DFT results

formula	symmetry	case	method	remark	result
Nb5Ag	Cmmm	uniaxial [001] strain of +1.6%, laterally clamped	TASK	-	mean density of states in a window of roughly ±0.2 eV centred on E_F 0.863 states/eV per atom
Ir2Rh3Ag	P3m1	constrained to the Ir2Co3Ag lattice	PBEsol+SOC	-	mean density of states in a window of roughly ±0.2 eV centred on E_F 1.038 states/eV per atom
cubic perovskite SrTaO3	Pm-3m	biaxial ε_∥ = +1.5%, (110) plane	DFT-HSE06	-	mean density of states in a window of roughly ±0.2 eV centred on E_F 0.191 states/eV per atom; ΔE vs. the undeformed cell 5.904 meV atom⁻¹; avg. in-plane stress (+ = tension) 4.727 GPa
BaFe2SnO6	P4/mmm	-	DFT-r2SCAN	doubtful	mean density of states in a window of roughly ±0.2 eV centred on E_F 0.344 states/eV per atom
Ga3NBi2	P4/mmm	-	DFT-r2SCAN	-	mean density of states in a window of roughly ±0.2 eV centred on E_F 0.422 states/eV per atom
MgSr	Pm-3m	-	DFT (LDA)	-	mean density of states in a window of roughly ±0.2 eV centred on E_F 0.816 states/eV per atom; mean Fermi velocity ⟨v_F⟩ 4.642 10⁵ m/s; VRH shear modulus G 14.18 GPa; VRH-averaged elastic modulus E 35.35 GPa; elastic constant C11 32.56 GPa; elastic constant C12 18.54 GPa
VNi3Se4	P-42m	biaxial ε_∥ = +1%, (001) plane	HSEsol	-	mean density of states in a window of roughly ±0.2 eV centred on E_F 0.708 states/eV per atom; ΔE vs. the undeformed cell 1.000 meV atom⁻¹; avg. in-plane stress (+ = tension) 0.864 GPa
Au2Pb3	P63/mmc	+0.5% biaxial strain in the (0001) plane	DFT (LDA)	-	mean density of states in a window of roughly ±0.2 eV centred on E_F 0.501 states/eV per atom